Computed values

GeO6Si2 (C222), +2% uniaxial strain along [010] by DFT-PBEsol → maximum first-shell bond length around germanium 1.736 Å, strain averaged over the two transverse directions -0.652 %
GeSi2 (Cm), +1% uniaxial strain along [010] by DFT-PBEsol → maximum first-shell bond length around germanium 2.427 Å, strain averaged over the two transverse directions -0.213 %
GeSi3 (Cmcm), +4.5% uniaxial strain along [001] by DFT-r2SCAN → maximum first-shell bond length around germanium 2.436 Å, strain averaged over the two transverse directions -0.883 %
C2Ge2Si3Sn (Pmm2), -0.75% uniaxial strain along [010] by DFT-PBEsol → maximum first-shell bond length around germanium 2.435 Å, strain averaged over the two transverse directions 0.238 %